Computed values

cubic iridium [Fm$\bar{3}$m, cubic], tungsten as a solute on the (111) face, unreconstructed vicinal (332), close-packed B-type steps (triangular microfacet), terrace width 12.5 Å, one W per 8.1 Å of step length, W adatom at an hcp terrace site / r²SCAN+rVV10 on rescaled PBEsol geometries / W site moment, m(W): 0.0 μB